DFT results

orthorhombic Cu₃NiSe₂S₂ (#35) by DFT (r2SCAN) -> density of states within about 0.2 eV of the Fermi energy 0.741 states/eV per atom
tetragonal WNi₇ (#139) by DFT (PBEsol) -> average volume per atom 11.0 A^3/atom
monoclinic SiH₄ (#15) by PBEsol+D3(BJ) -> median ħω of optical transitions 7.718 eV
hexagonal PtCoAl (#189) by MACE-MPA-0 (machine-learned potential) -> bulk modulus K 162 GPa
orthorhombic HfNi₂Ru₄Zn (#38), (001) plane strained biaxially by -2.25%, remaining dimensions unchanged by DFT (PBEsol) -> density of states within about 0.2 eV of the Fermi energy 0.882 states/eV per atom, strain-induced change in total energy 24.30 meV per atom, mean biaxial stress (tension positive) -13.66 GPa
Mg5SnS4Te2 (P3m1) by DFT (LDA) -> orientationally averaged effective hole mass (harmonic average) 0.456 mₑ
tetragonal ordered AuIn₀.₅Ga₀.₅Te₂ (#121) by DFT (r2SCAN) -> frequency of the lowest Γ-point optical mode (negative values denote imaginary frequencies) 12.27 cm^-1
fergusonite GdNbO₄, under uniaxial strain of -2% in the [010] direction by DFT (PBEsol) -> orientationally averaged effective hole mass (harmonic average) 1.639 mₑ, maximum local spin moment 6.874 μ_B, strain-induced change in total energy 2.898 meV per atom, σ_uniaxial (tensile > 0) -3.779 GPa